First-principles data

Compound, Space group, System, Theory, Remark, Result, measured
cubic Ca4Ru, "Pm-3m, #221", -, DFT (LDA), -, bulk elastic modulus 36 GPa, -
Sc2S, I4/mmm, -, PET-OMAD-S (machine-learned potential), -, atomic volume 16.9 Å³/atom, -
Mo2AlC MAX phase, -, -, TM, -, N(E) within ~0.2 eV of E_F 0.493 states/eV per atom, -
LaZn2HgSi, Fmm2, -, DFT (r2SCAN), -, average distance from Hg to its 4 nearest neighbors 2.632 Å, -
rhombohedral Sn2Ge2SSe3, "R3m, #160", "+1.5% uniaxial deformation along [11-20], cell otherwise fixed", DFT (r2SCAN), -, strain energy per atom 1.465 meV/atom; uniaxial stress σ (positive in tension) 1.205 GPa, -
trigonal Ba2CaSrTaNbO9, "P3m1, #156", -, DFT (PBEsol), doubtful, harmonic average of the effective mass of holes over crystal directions 1.983 m_0, -
Mn2InSn, P4/mmm, -, WC, not the ground state, N(E) within ~0.2 eV of E_F 0.721 states/eV per atom; avg. Fermi velocity v_F 3.210 10⁵ m/s; spin polarization P close to the Fermi level -4.72 %; largest atomic spin magnetic moment 2.856 Bohr magnetons, -
tetragonal ZrTi2Ru, "P4/mmm, #123", -, DFT (PBEsol), -, elastic Debye temperature θ_D 411.4 K, -
tetragonal CdCN2, "I-42d, #122", -, DFT (r2SCAN), -, m_e* 0.78 m_0, -
orthorhombic RbBeCl3, "Cmc21, #36", +0.8% [001] uniaxial strain, DFT (PBEsol), -, strain energy per atom 0.168 meV/atom; uniaxial stress σ (positive in tension) 0.248 GPa, -
beta-PbO, -, -, SevenNet-l3i5 (machine-learned potential), doubtful: it includes the strain energy of another functional's geometry, ΔE_f -1.09 eV atom⁻¹, "formation enthalpy = -217.8 kJ/mol (298.15 K, yellow form)"
monoclinic Li2MgHfSe4, "P2/m, #10", -, hybrid DFT (HSE06), -, calculated minimum vertical band gap 1.508 eV; harmonic average of the effective mass of holes over crystal directions 0.410 m_0, -
rhombohedral CuInAl3GaSe8, "R3m, #160", -, SevenNet-0 (machine-learned potential), -, ΔE_f -0.64 eV atom⁻¹, -
monoclinic BiSb3STe5, "Pm, #6", -, r²SCAN+D3(BJ)-ATM+SOC, doubtful: it includes the strain energy of another functional's geometry, ΔE_f -0.16 eV atom⁻¹, -
trigonal Ti2TaC3, "P-3m1, #164", -, DFT (PBEsol), without LO-TO splitting, highest optical phonon frequency at Γ 677 1/cm, -
Ta2Zr3VN6, P-6m2, -, DFT (r2SCAN), -, crystal density 9.719 g/cc; average nearest-neighbor distance 2.208 Å; lattice parameter along the a axis 3.042 Å; c 16.42 Å; average Zr-site bond length (6 nearest neighbors) 2.261 Å, -